GGA-PBEsol run on orthorhombic La-Sc compound LaSc in Pmma (remark: doubtful: the cell and its end members may not have kept one structure) finished: energy of mixing from Sc and La in the P63/mmc structure = 47.42 meV/atom